Calculated properties

Ta2C (P-3m1, no. 164), interstitial O, p(H2O) = p(H2) = 1 bar, assuming no compound formation
functional: r2SCAN+rVV10 on rescaled r2SCAN geometries
remark: not checked against measurements
log₁₀ c_eq (dissolved O atoms per host atom, T = 400 °C): -2.0
log₁₀ c_eq (dissolved O atoms per host atom, T = 800 °C): -2.0